Formula & Symmetry & System & Method & Mean distance to the closest neighbouring atom [Å] & Distance between the top and bottom atomic planes of the slab [Å] & Separation of the closest pair of atoms [Å] \\
\hline
Ag$_2$S & No. 63 & (100) facet, 4.6 Å thick layer & DFT-PBE & 2.381 & 3.648 & 2.369 \\